WC gives a 2D form of AuCl a hole mass (harmonic mean over directions) of 0.548 m_e.
r²SCAN gives ordered W₀.₇₅Mo₀.₂₅S₂ [No. 187] a hole mass (harmonic mean over directions) of 0.709 m_e.
GGA-PBE predicts that YNiSb [No. 216] (remark: doubtful: the gap is so narrow that the bands may be inverted) has a hole mass (harmonic mean over directions) of 0.237 m_e.
GGA-PBE predicts that MnGeO4 [Cmmm] has a hole mass (harmonic mean over directions) of 1.644 m_e and a largest spin moment on one atom of 2.614 μB.
r²SCAN+SOC predicts that Pb₂SnTiO₆ [No. 225] (biaxially strained by -0.75% in the (001) plane) has a hole mass (harmonic mean over directions) of 0.528 m_e, an energy relative to the unstrained cell of 1.502 meV/atom and a mean in-plane stress, positive in tension of -2.535 GPa.
Experiment gives unstrained GaP (sphalerite, F-43m) a hole mass of 0.67 m_e. GLLB-SC predicts that zinc-blende GaP [F-43m] (+2% biaxial strain in the (110) plane, other dimensions held) has a hole mass (harmonic mean over directions) of 0.229 m_e.
r²SCAN predicts that Cd₅SnS₅Se [No. 156] (P = 0.5 GPa) (remark: doubtful) has a hole mass (harmonic mean over directions) of 0.454 m_e.
GGA-PBE predicts that Ba2CaTi3O9 [Amm2] has a hole mass (harmonic mean over directions) of 1.336 m_e.
GGA-PBEsol gives ordered LiCl₀.₇₅Br₀.₂₅ [No. 12] (biaxially strained by +1.2% in the (010) plane) (remark: doubtful) a hole mass (harmonic mean over directions) of 0.990 m_e.
GGA-PBE gives NaLaHf2O6 [P4/mmm] (remark: doubtful) a hole mass (harmonic mean over directions) of 1.642 m_e.
PW91 gives Y₃NbO₇ [No. 65] (P = 10 GPa) a hole mass (harmonic mean over directions) of 1.507 m_e.
GGA-PBE gives marcasite-type RuAs₂ (uniaxial [010] strain of +0.75%) a hole mass (harmonic mean over directions) of 0.283 m_e, an energy relative to the unstrained cell of 0.994 meV/atom and a uniaxial stress, positive in tension of 2.428 GPa.
r²SCAN predicts that ordered ZnSe₀.₅Te₀.₅ [No. 3] has a hole mass (harmonic mean over directions) of 0.228 m_e.
GLLB-SC gives H₂S [No. 102] (remark: doubtful) a hole mass (harmonic mean over directions) of 1.908 m_e.
GGA-PBE gives BaTiS2H2 [Pmm2] (on the lattice of BaTiSe2H2) a hole mass (harmonic mean over directions) of 0.489 m_e.
r²SCAN gives BaAg2SnS4 [I222] (-0.5% biaxial strain in the (001) plane) a hole mass (harmonic mean over directions) of 0.459 m_e.
revPBE predicts that YSc₂AlN₄ [No. 139] has a hole mass (harmonic mean over directions) of 0.374 m_e.
GGA-PBE predicts that YGaAlN₃ [No. 44] has a hole mass (harmonic mean over directions) of 0.423 m_e.
r²SCAN predicts that ordered Hf₀.₂₅Zr₀.₂₅Ti₀.₅O₂ [No. 35] (uniaxial [100] strain of +1%, laterally clamped) has a hole mass (harmonic mean over directions) of 2.463 m_e, an energy relative to the unstrained cell of 1.584 meV/atom and a uniaxial stress, positive in tension of 4.324 GPa.
r²SCAN+D3(BJ) gives β-ZrNCl (ε_biax = -4.5% in the (0001) plane, all other strains zero) a hole mass (harmonic mean over directions) of 0.696 m_e, an energy relative to the unstrained cell of 67.06 meV/atom and a mean in-plane stress, positive in tension of -15.23 GPa.
GGA-PBEsol gives Sb₂WO₆ [No. 41] (biaxially strained by +4.5% in the (010) plane) (remark: doubtful) a hole mass (harmonic mean over directions) of 3.687 m_e and an energy relative to the unstrained cell of 10.83 meV/atom.
GGA-PBE gives Li₃PS₄ [No. 121] a hole mass (harmonic mean over directions) of 1.437 m_e.
GGA-PBEsol predicts that ordered TlGaSe₀.₅Te₁.₅ [No. 63] (remark: doubtful: the gap is so narrow that the bands may be inverted) has a hole mass (harmonic mean over directions) of 0.383 m_e.
r²SCAN+rVV10 gives ZnSnO₂ [No. 99] a hole mass (harmonic mean over directions) of 1.583 m_e.